First-principles data

formula; system; theory; shortest Ar-Ru distance from the solute [Å]; Bader charge of the Ar solute [e]; Voronoi volume of the Ar solute [Å³]
Ar segregated at the Σ7 (21-30)[0001] symmetric tilt grain boundary in hcp Ru; optimal segregation site, A = 0.61 nm² per solute atom; r2SCAN; 2.71; -0.12; 18.2